First-principles data

LDA+SOC gives a free-standing 2D crystal of MoReS4 in Pm (2-layer) an electronic density of states near the Fermi level (within about 0.2 eV) of 0.481 states/eV per atom.
RPBE+D3 gives a (110)-oriented surface of face-centered cubic elemental silver (11.7 Å thick) an electronic density of states near the Fermi level (within about 0.2 eV) of 0.332 states/eV per atom.
DFT (LDA) gives the (11-20) surface of Ni4InSb in P-6m2 (6.4 Å film) an electronic density of states near the Fermi level (within about 0.2 eV) of 0.950 states/eV per atom.
DFT (PBEsol) predicts that a (001)-oriented surface of δ′-dititanium nitride in I41/amd (8.8 Å thick) has an electronic density of states near the Fermi level (within about 0.2 eV) of 0.566 states/eV per atom.
DFT (PBE) gives a (10-10)-oriented surface of HfTaC2 in R-3m (5.6 Å thick) an electronic density of states near the Fermi level (within about 0.2 eV) of 0.558 states/eV per atom.
DFT (PBE) predicts that a film, in (001) orientation, of Mo (molybdenum) (thickness: approx. 8 Å) has an electronic density of states near the Fermi level (within about 0.2 eV) of 1.422 states/eV per atom.
DFT (PBE) gives FeCoNi in P3m1 an electronic density of states near the Fermi level (within about 0.2 eV) of 0.972 states/eV per atom, an avg. Fermi velocity v_F of 2.665 10⁵ m/s, a spin polarisation in the vicinity of the Fermi level of -66.87 % and a maximum spin magnetic moment on a single atom of 2.628 Bohr magnetons.
DFT (PBE) predicts that Ti2CN in R-3m has an electronic density of states near the Fermi level (within about 0.2 eV) of 0.341 states/eV per atom and an avg. Fermi velocity v_F of 5.867 10⁵ m/s.
DFT (PBEsol) predicts that ordered Hf0.5Ti0.5C in P4/mmm has an electronic density of states near the Fermi level (within about 0.2 eV) of 0.150 states/eV per atom, a G_VRH of 185.8 GPa, a Young's modulus (Voigt–Reuss–Hill average) of 448.6 GPa, an elastic constant C11 of 497.8 GPa, an elastic constant C12 of 159.6 GPa and an elastic constant C13 of 107.5 GPa.
DFT (PBE) gives TaW2 in P-3m1 an electronic density of states near the Fermi level (within about 0.2 eV) of 0.448 states/eV per atom.
DFT (r2SCAN) predicts that TaNb2N3 in Amm2 (remark: doubtful) has an electronic density of states near the Fermi level (within about 0.2 eV) of 0.054 states/eV per atom.
DFT (PBEsol) gives TaNb2C3 in Immm an electronic density of states near the Fermi level (within about 0.2 eV) of 0.329 states/eV per atom.
DFT (PBE) predicts that a (001)-oriented surface of Si2C (disilicon carbide) in Fd-3m (8.1 Å thick) (remark: doubtful) has an electronic density of states near the Fermi level (within about 0.2 eV) of 0.335 states/eV per atom.
PBE+D3 predicts that a film, in (10-10) orientation, of Mg2ZnO3 (approx. thickness: 10 Å, orientation: {211} (parent cubic basis), substitution: Cu for outermost Mg) has an electronic density of states near the Fermi level (within about 0.2 eV) of 0.422 states/eV per atom.
DFT (PBEsol) predicts that a (111)-oriented surface of L12 TiPt3 (9.0 Å thick) has an electronic density of states near the Fermi level (within about 0.2 eV) of 0.502 states/eV per atom.
DFT (PBEsol) predicts that a (111)-oriented surface of face-centered cubic zirconium (7.7 Å thick) has an electronic density of states near the Fermi level (within about 0.2 eV) of 1.695 states/eV per atom.
DFT (r2SCAN) gives PdSn in Pnma an electronic density of states near the Fermi level (within about 0.2 eV) of 0.226 states/eV per atom.
DFT (LDA) predicts that orthorhombic nickel germanide in Pnma has an electronic density of states near the Fermi level (within about 0.2 eV) of 0.277 states/eV per atom.
DFT (PBEsol) gives a (100)-oriented surface of TaW in Cmmm (9.7 Å thick) an electronic density of states near the Fermi level (within about 0.2 eV) of 1.254 states/eV per atom.
rVV10 predicts that the (001) surface of Cu in Fm-3m (5.4 Å film) has an electronic density of states near the Fermi level (within about 0.2 eV) of 0.328 states/eV per atom.
DFT (PBEsol) predicts that MoGeSi in I4mm has an electronic density of states near the Fermi level (within about 0.2 eV) of 0.126 states/eV per atom, a G_VRH of 167.6 GPa, a Young's modulus (Voigt–Reuss–Hill average) of 392.5 GPa, an elastic constant C11 of 378.1 GPa, an elastic constant C12 of 113.7 GPa and an elastic constant C13 of 93.66 GPa.
DFT (r2SCAN) gives a (10-10)-oriented surface of TaNb5N6 in P-62m (4.4 Å thick) an electronic density of states near the Fermi level (within about 0.2 eV) of 0.770 states/eV per atom.
DFT (r2SCAN) predicts that a (010)-oriented surface of IrNiSi2 in Pmc21 (12.0 Å thick) has an electronic density of states near the Fermi level (within about 0.2 eV) of 0.325 states/eV per atom.
DFT (LDA) gives CuAl4 in Immm an electronic density of states near the Fermi level (within about 0.2 eV) of 0.400 states/eV per atom.